Task: estimate the r2SCAN meta-GGA result for Zr2Ni3 (Cmcm).
Answer: density-of-states ratio g(EF)/⟨g(E)⟩ (average taken on the emptier side) 0.832 and average density of states on the emptier side 0.66 per eV per atom